Computed values

| crystal | space group | theory | net spin moment [μB/atom] |
|---|---|---|---|
| potassium thulium sulfide KTmS₂ | R3̄m, no. 166 | GGA-PBEsol | 0.50 |